First-principles data

Calculations on interstitial In in InP (indium monophosphide) (charge +2, spin 1/2, about Td symmetry, nucleus: P with 4 In at 2.54 to 2.57 Å, 6.46 Å from the atom with the most spin, mean of 12 alike) with PBEsol on HSE06 geometries yield a spin density integrated over the atom's Voronoi cell of 0.013 electrons.